First-principles data

r2SCAN gives a Zr_{Hf} center (site 2 of 3) in Al₂TaHf₃C₂ (space group #156) (site fraction 1/12) a unit-cell edge length a of 3.211 Å, a lattice constant c of 14.27 Å, a ⟨d⟩ from the doped site to its 3 NNs of 2.273 Å and a volumetric strain based on volume per atom of 0.324 %.
r2SCAN gives the CuFe₂Zr₃(110) surface (space group #123) (4.4 Å thick film) a mean distance to the closest neighbouring atom of 2.489 Å, a height difference between the highest and lowest nuclei in the film of 2.298 Å and a min. internuclear distance of 2.435 Å.
PBEsol gives a v_{N}⁰ center (site 2 of 4) in Zr₈CN₇ (space group #123) (cell size N_atoms = 32) a density of states N(E) averaged over approximately EF ± 0.4 eV of 0.333 states/eV per atom.
AM05 predicts that ZnBa₂PAs (space group #11) (remark: doubtful: it includes the strain energy of another functional's geometry) has a formation energy of -0.8 eV per atom.
r2SCAN predicts that the (010) surface of In4GaAsSb4 (space group Imm2) (9.0 Å film) has a surface formation energy of 0.5 J/m2.
rVV10 predicts that a v_{Al}⁰ center (5-fold site) in Al₆PtSr (space group #123) (cell size N_atoms = 32) has a density of states N(E) averaged over approximately EF ± 0.4 eV of 0.333 states/eV per atom.
PBEsol gives a v_{Ta}⁰ center in WNb₂TaC₃ (space group #160) (cell size N_atoms = 28) a density of states N(E) averaged over approximately EF ± 0.4 eV of 0.450 states/eV per atom.
PBEsol predicts that the TiLiRb₂Cl₆(101̄0) surface (space group #164) (12.1 Å thick film) has a work function of 3.4 eV.
HSE06 predicts that a Ga_{Zn} center in SnZnAsSb (space group #9) (site fraction 1/8) (remark: doubtful: it includes the strain energy of another functional's geometry) has a substitutional energy of 0.7 eV.
HSE06 predicts that a Sb_{Ge} center (next to 2 Ni and 1 Pt) in NiPtZr₂Ge₄ (space group #6) (site fraction 1/16) (remark: doubtful: it includes the strain energy of another functional's geometry) has a substitutional energy of 0.3 eV.
MS1 gives a Se_{As} center in Ag₃AsO₄ (space group #218) (site fraction 1/4) a density of states N(E) averaged over approximately EF ± 0.4 eV of 0.049 states/eV per atom.
MACE-MPA-0 (machine-learned potential) gives the SrHN(110) surface (space group #63) (12.0 Å thick film) a surface formation energy of 0.3 J/m2.
r2SCAN gives ZrHf₂Mg₃N₆ (space group #12) a volume per atom of 11 Å^3/atom.
r2SCAN predicts that the Ag₄Sc(110) surface (space group #87) (4.6 Å thick film) has a mean distance to the closest neighbouring atom of 2.865 Å, a height difference between the highest and lowest nuclei in the film of 3.570 Å and a min. internuclear distance of 2.858 Å.
PBEsol predicts that GaHf₅ (space group #65) has a density of states N(E) averaged over approximately EF ± 0.4 eV of 0.988 states/eV per atom.
HSE06 gives Te substituting for S (site 2 of 2) in Y8C3NS4 (space group R-3m) (1 in 8) a substitutional energy of 2.4 eV.
HSE06 gives the (11-20) surface of InAlSbAs (space group P3m1) (13.0 Å film) an E_vac − E_CBM of 3.9 eV.
r2SCAN+D3(BJ) predicts that a 2D sheet of 4Hb-TaS₂ (3-layer) has a cleavage energy of 0.6 J/m2.
LDA predicts that a 2D sheet of YClBr₂ (space group #12) (3-layer) has an ionization potential (IP) of 7.7 eV.
HSEsol predicts that a (110) film of MnNi2Al3 (about 8 Å thick, with Zn for the outermost Al) (remark: doubtful) has a work function of 4.7 eV.
PET-OMat-S (machine-learned potential) gives In₃MnBa (space group #221) a G_VRH of 29.55 GPa, a Young's modulus (Voigt–Reuss–Hill average) of 73.08 GPa, an elastic modulus C11 of 132.1 GPa, an elastic modulus C12 of 3.32 GPa, an elastic modulus C44 of 16.48 GPa and a ν (Hill average) of 0.237.
LDA predicts that the Cu₂BaSi(101̄0) surface (space group #194) (10.7 Å thick film) has a density of states N(E) averaged over approximately EF ± 0.2 eV of 0.377 states/eV per atom.
optB86b-vdW gives a Ni_{Ru}⁰ center (next to 9 Al, 1 Ni and 4 Ru) in Al₆AgNiRu₂ (space group #38) (pure-element reservoirs, 30-atom supercell) (remark: doubtful: it includes the strain energy of another functional's geometry) a ΔEf of 0.9 eV.
HSE06 gives a v_{S}⁰ center (next to 4 Cd) in ordered Cd₀.₅Zn₀.₅S₀.₇₅Se₀.₂₅ (space group #160) (cell size N_atoms = 32) a calculated largest Eg near the Fermi energy of 2.090 eV and a calculated gap between the highest occupied and lowest unoccupied levels of 2.090 eV.